Computed values

A nanosheet of ordered ScOCl$_{0.5}$Br$_{0.5}$ was studied in r2SCAN (remark: doubtful), where its ionization energy equals 7.75 eV.

Al substituting for In in Pd4In3 (R-3) (1 in 12) was studied in r2SCAN, where its cell parameter along the c axis equals 5.584 Å, its mean distance between the dopant and its 14 nearest neighbours equals 2.928 Å and its relative change in volume per atom equals -1.271 %.

Cu2ZnGeS2Te2 (Fmm2) was studied in r2SCAN, where its a equals 7.925 Å, its b lattice parameter equals 8.097 Å, its cell parameter along the c axis equals 11.29 Å, its D$_{calc}$ equals 5.357 g/cm3, its average nearest-neighbour interatomic distance equals 2.384 Å and its mean bond length at the Ge site for 4-fold coordination equals 2.452 Å.

Within HSE06, Nb3TaC3 (Cmcm) is found to have a formation energy of -0.68 eV atom⁻¹.